Simulation summary

RhAuAl2 (Amm2)
functional: r2SCAN
volume: 15.3 Å³ per atom